DFT results

| compound | system | theory | remark | result |
|---|---|---|---|---|
| amorphous HfO2 with 6.7 OH per nm² | reaction O-[C4H12NSi]* + MoCl5 → O-MoCl4* + [C4H12NSi]Cl at a full inhibitor layer of bis(dimethylamino)dimethylsilane (bound by SiMe2(NMe2)2 + H* → SiC4H12N* + C2H7N; 1.7 per nm²), less one molecule per cell,, 1.19 nm² cell | r2SCAN+rVV10 | not checked against measurements; one patch of a glass that a learned potential made | transition-state energy relative to the separated reactants -0.18 eV; reaction energy to the adsorbed products, relative to the separated reactants -0.91 eV; reaction energy between isolated reactants and isolated products -0.78 eV |
| bare W(110) | reaction Y(MeCp)3 → C18H20Y* + H* (by C-H scission; Y(MeCp)3 = tris(methylcyclopentadienyl)yttrium), 1.13 nm² cell, gas at 10 Pa | transition-state theory on optB88-vdW//r2SCAN+rVV10 | r2SCAN+rVV10 missed its lab check on sticking probabilities; crowded by its periodic images; the adsorbed molecule has a nearly broken bond | Arrhenius activation energy of the reaction from the adsorbed state at 250 °C 0.10 eV; log10[k(250 °C)/s⁻¹] for the adsorbed precursor state reacting 12.4 |
| (101)-oriented α-cristobalite SiO₂ capped with 4.9 OCH₃ per nm² of surface | reaction HfCl4 → HfCl3* + Cl* (opening one of the surface's Si-O bonds), lateral cell area: 1.63 nm² | HSE06-D3(BJ)//r2SCAN+rVV10 | r2SCAN+rVV10 missed its lab check on barriers; a higher saddle may lie on the way | ΔE‡ (from the adsorbed state) 1.78 eV; transition-state energy relative to the separated reactants 0.73 eV |
| W-terminated WC(0001), bare | reaction HfCp(NMe2)3 → Hf(C5H5)(NMe2)2* + NMe2* (HfCp(NMe2)3 = (cyclopentadienyl)tris(dimethylamido)hafnium), lateral cell area: 0.88 nm² | rev-vdW-DF2//r2SCAN+rVV10 | not checked against measurements | reaction energy to the adsorbed products, relative to the separated reactants -2.45 eV |
| amorphous Al₂O₃ surface bearing 7.2 OH groups per nm² | reaction O-H* + InMe3 → O-InMe2* + CH4 (InMe3 = trimethylindium) at a full inhibitor layer of (dimethylamino)trimethylsilane (bound by SiMe3(NMe2) + H* → SiC3H9* + C2H7N; 2.7 per nm²), cell footprint 1.11 nm², gas pressure set to 10 Pa | transition-state theory on r2SCAN+rVV10 | not checked against measurements; from a constrained structure, not a true saddle; one patch of a glass that a learned potential made; the separated products may be too high; the slab has a lower form; with estimated vibrations | lg(r_net / s⁻¹) per site, competing pathways excluded, T = 150 °C -3.9; lg(r_net / s⁻¹) per site, competing pathways excluded, T = 250 °C -3.3; lg(r_net / s⁻¹) per site, competing pathways excluded, T = 350 °C -2.9 |
| wurtzite CoO(0001) with 5.7 bridging OH per nm² (a model of cobalt's native oxide), carrying the product of Ru(dmbd)(CO)3 → Ru(dmbd)(CO)2* + CO | reaction Ru(dmbd)(CO)2* + H2 → Ru(dmbd)(CO)2(H2) (which leaves the surface), lateral cell area: 1.40 nm² | optB88-vdW//r2SCAN+rVV10 | not checked against measurements; this method nearly closes the oxide's gap | ΔE‡ (from the adsorbed state) 1.06 eV; transition-state energy relative to the separated reactants 0.96 eV |
| bare Ru(0001) | TiBr4 adsorbed on a full inhibitor layer of (dimethylamino)trimethylsilane (bound by SiMe3(NMe2) → SiC5H14N* + ½ H2; 1.9 per nm²), less one molecule per cell,, 1.57 nm² cell, gas at 10 Pa | transition-state theory on optB88-vdW//r2SCAN+rVV10 | not checked against measurements; with estimated vibrations | common logarithm of the fraction of sites occupied by the intact molecule at equilibrium at 400 °C, disregarding reactions 0.0 |
| Si(100)-(2×1), with one H on each dimer atom, carrying the product of Ru(dmbd)(CO)3 → Ru(dmbd)(CO)2* + CO | H2 adsorbed, lateral cell area: 1.18 nm² | transition-state theory on HSE06-D3(BJ)//r2SCAN+rVV10 | not checked against measurements | activation energy of non-dissociative desorption at 250 °C (Arrhenius) 0.01 eV; log10[k_des,mol (s⁻¹)] at 150 °C 12.5; log10[k_des,mol (s⁻¹)] at 250 °C 12.5; log10[k_des,mol (s⁻¹)] at 350 °C 12.5; log10[k_des,mol (s⁻¹)] at 450 °C 12.5 |
| half-monolayer Cl adsorbed in the fourfold hollows of Cu(100) (c(2×2) overlayer) | reaction RuO4 → RuO3* + O*, lateral cell area: 1.01 nm² | RPBE//r2SCAN+rVV10 | not checked against measurements; other bonds change too | reaction energy to the adsorbed products relative to the separated reactants (annealed surface) 1.53 eV |
| amorphous Si₃N₄ surface with 4.3 NH₂ nm⁻² and 4.3 NH nm⁻² | reaction N-H* + Hf(NMe2)4 → N-Hf(NMe2)3* + HNMe2 (Hf(NMe2)4 = tetrakis(dimethylamido)hafnium) at a full inhibitor layer of (3-aminopropyl)triethoxysilane (bound by APTES → SiC9H22NO3* + H*; 1.7 per nm²), lateral cell area: 1.16 nm² | ωB97M-V//r2SCAN+rVV10 | not checked against measurements; its edge-sharing tetrahedra may be unusually reactive; one patch of a glass that a learned potential made; the reference layer relaxed to a lower form; the slab has a lower form | reaction energy to the adsorbed products, relative to the separated reactants -1.47 eV |
| bare TiN(100) slab | reaction EtI → C2H4I* + H* (by C-H scission, with the H going to the surface's N; EtI = iodoethane), lateral cell area: 1.16 nm² | r2SCAN+rVV10 | - | H-N distance of the bond formed in the reaction, in the product geometry 1.03 Å |
| amorphous WO3 with 4.1 OH per nm² (a model of tungsten's native oxide), carrying the product of O-H* + Ru(acac)3 → O-Ru(acac)2* + Hacac | reaction Ru(acac)2* + H2 → RuH(acac)* + Hacac, 1.46 nm² cell | optB88-vdW//r2SCAN+rVV10 | not checked against measurements; one patch of a glass that a learned potential made; the precursor's own reaction is doubtful | reaction energy to the adsorbed products, relative to the separated reactants 0.79 eV; reaction energy between isolated reactants and isolated products 1.55 eV; energy of desorption of the volatile product 0.76 eV |
| amorphous MoO₃ surface bearing 4.1 OH groups per square nanometer, a model of the native oxide on Mo metal | reaction O-H* + Ru(PhEt)(Et-chd) → O-Ru(Et-chd)(PhEt·H)* (Ru(PhEt)(Et-chd) = (1-ethyl-1,4-cyclohexadiene)(ethylbenzene)ruthenium), lateral cell area: 1.46 nm² | optB88-vdW//r2SCAN+rVV10 | r2SCAN+rVV10 missed its lab check on barriers; a higher saddle may lie on the way; a lower path may exist; one patch of a glass that a learned potential made | ΔE‡ (from the adsorbed state) 1.64 eV; transition-state energy relative to the separated reactants -0.74 eV |
| bare cubic TaN(100), distorted | reaction Hf(NMe2)4 → C8H23HfN4* + H* (by C-H scission, on the surface's metal atoms; Hf(NMe2)4 = tetrakis(dimethylamido)hafnium), 1.54 nm² cell | RPBE//r2SCAN+rVV10 | r2SCAN+rVV10 missed its lab check on barriers; a structure isn't fully relaxed; includes a rearrangement of the surface; its electronic state is in doubt; the ideal slab's distortion is peculiar to this cell | ΔE‡ (from the adsorbed state) 1.11 eV |
| clean Mo(110) | reaction Si(NCO)4 → Si(NCO)3* + NCO* at a full inhibitor layer of butanethiol (bound by BuSH → C4H9S* + ½ H2; 5.9 per nm²), less one molecule per cell,, lateral cell area: 1.54 nm² | r2SCAN+rVV10 | the inhibitors move aside, over an unknown barrier | transition-state Bader charge of the reacting Mo atom 0.30 e; transition-state Bader charge of the reacting Si atom 3.25 e; transition-state Bader charge of the reacting N atom -1.42 e |
| amorphous TiO₂ surface bearing 4.1 OH groups per nm² | reaction O-H* + Mo(C6H6)2 → O-Mo(C6H6)(C6H6·H)*, lateral cell area: 1.46 nm² | r2SCAN+rVV10 | not checked against measurements; a structure isn't fully relaxed; one patch of a glass that a learned potential made | reaction energy to the adsorbed products, relative to the separated reactants -1.05 eV |
| Ge(100)-(2×1), with one H on each dimer atom | reaction Ge-H* + MoO2Cl2 → Ge-Cl* + MoHO2Cl, 1.28 nm² cell | HSE06-D3(BJ)//r2SCAN+rVV10 | r2SCAN+rVV10 missed its lab check on barriers | ΔE‡ (from the adsorbed state) 0.84 eV; transition-state energy relative to the separated reactants 0.16 eV |